Compound  Symmetry  Case  Functional  Average linear-response Hubbard U [eV]  Mean linear-response V (metal–ligand) [eV]  PBEsol+U+V d-orbital weight at the VBM [%]
zircon-type CrO4Tm  -  element: Cr  PBEsol+U+V  6.99  1.40  28
MgNi4O8  R-3m  element: Ni  PBEsol+U+V  9.44  1.19  17